Calculated properties

Task: estimate the PBE result for P at the C position (next to 3 Hf and 3 Ti) in Hf3TiC4 (space group R-3m, no. 166) (1 out of 16).
Answer: unit-cell parameter a 3.272 angstrom, unit cell dimension c 31.90 angstrom, mean distance between the dopant and its 6 nearest neighbours 2.416 angstrom and ΔV_atom/V_atom 2.628 %

Task: estimate the PBE result for SnSiGe2 (space group P3m1).
Answer: unit-cell parameter a 4.171 angstrom and unit cell dimension c 13.70 angstrom

Task: estimate the r2SCAN result for B at the Si position (site 1 of 2) in Mg4SnGeSi2N8 (space group P1, no. 1) (1 out of 4).
Answer: unit-cell parameter a 5.108 angstrom, b lattice parameter 5.466 angstrom, unit cell dimension c 6.558 angstrom, mean distance between the dopant and its 4 nearest neighbours 1.619 angstrom and ΔV_atom/V_atom -1.746 %

Task: estimate the PBEsol result for L10 TiGa.
Answer: unit-cell parameter a 2.780 angstrom, unit cell dimension c 3.903 angstrom, mass per unit volume 6.474 g/cm³, average distance from each atom to its closest neighbor 2.770 angstrom and smallest interatomic separation 2.770 angstrom

Task: estimate the PBEsol result for CoAgSi2 (space group Pmc21).
Answer: unit-cell parameter a 3.343 angstrom, b lattice parameter 6.101 angstrom, unit cell dimension c 5.384 angstrom, mass per unit volume 6.743 g/cm³, average distance from each atom to its closest neighbor 2.322 angstrom and mean interatomic distance between silicon and its 2 nearest neighbouring atoms 2.267 angstrom

As measured, Ni3Fe (Pm-3m) has a = 3.552 Å (Cu3Au (L1_2) type, ordered state).
Q: What does PBE give for awaruite (Ni3Fe)?
A: The unit-cell parameter a is 3.541 angstrom.

In the lab, SnS2 (P-3m1) shows a = 3.648, c = 5.899 Å (hexagonal) and a density of 4.5 g/cm³ (hexagonal).
Task: estimate the PBE+D3(BJ) result for berndtite (tin disulfide) (space group P-3m1, no. 164).
Answer: unit-cell parameter a 3.669 angstrom, unit cell dimension c 5.806 angstrom, mass per unit volume 4.484 g/cm³, average distance from each atom to its closest neighbor 2.583 angstrom and average layer-to-layer distance 5.806 angstrom

Task: estimate the PBEsol result for Mo at the Fe position in AlFeCo2 (space group P4/mmm, no. 123) (Mo doping level: 25%).
Answer: unit-cell parameter a 4.015 angstrom, mean distance between the dopant and its 8 nearest neighbours 2.483 angstrom and ΔV_atom/V_atom 2.490 %

When Fe (Fm-3m) is measured, a = 3.59 Å (γ, fcc). When Fe (cubic) is measured, the density is 7.8672 g/cm³ (single crystal, 298 K).
Q: What does PBEsol give for iron (space group Fm-3m, no. 225) (remark: doubtful)?
A: The unit-cell parameter a is 3.403 angstrom, the mass per unit volume is 9.409 g/cm³, the average distance from each atom to its closest neighbor is 2.407 angstrom and the smallest interatomic separation is 2.407 angstrom.

Task: estimate the PBE result for Cu substituting for Ni in Ni2B (space group I4/mcm) (1 in 16).
Answer: unit-cell parameter a 4.985 angstrom, unit cell dimension c 4.271 angstrom, mean distance between the dopant and its 15 nearest neighbours 2.489 angstrom and ΔV_atom/V_atom 0.552 %

Task: estimate the PBE+D3(BJ) result for Te at the Se position (next to 3 In) in In3GaSe2S2 (space group R3m, no. 160) (1 out of 8).
Answer: unit-cell parameter a 3.906 angstrom, unit cell dimension c 48.75 angstrom, mean distance between the dopant and its 3 nearest neighbours 2.787 angstrom and ΔV_atom/V_atom 1.403 %

Task: estimate the PBEsol result for ZrPtSi2 (space group Pmc21, no. 26).
Answer: unit-cell parameter a 3.050 angstrom, b lattice parameter 6.920 angstrom and unit cell dimension c 6.139 angstrom

Q: What does PBE give for HZO (space group P21/m, no. 11)?
A: The unit-cell parameter a is 6.370 angstrom, the b lattice parameter is 3.607 angstrom and the unit cell dimension c is 6.373 angstrom.

Task: estimate the PBE result for Sb at the Ge position (site 2 of 5) in SnGe4 (space group I-4m2, no. 119) (Sb doping level: 12.5%).
Answer: unit-cell parameter a 4.314 angstrom, unit cell dimension c 30.35 angstrom, mean distance between the dopant and its 4 nearest neighbours 2.802 angstrom and ΔV_atom/V_atom 7.151 %

Q: What does PBE give for Sn2Ge3SiN8 (space group Pm)?
A: The unit-cell parameter a is 8.214 angstrom, the b lattice parameter is 3.189 angstrom and the unit cell dimension c is 8.269 angstrom.

Task: estimate the PBEsol result for F substituting for O (next to 1 Ge and 2 Hf) in HfGeO4 (space group Cmmm) (under -0.8% of biaxial strain in the (010) plane (on the ordered crystal's own axes), 6.25% F).
Answer: unit-cell parameter a 6.447 angstrom, b lattice parameter 6.630 angstrom, unit cell dimension c 3.019 angstrom, mean distance between the dopant and its 3 nearest neighbours 2.084 angstrom and ΔV_atom/V_atom -0.118 %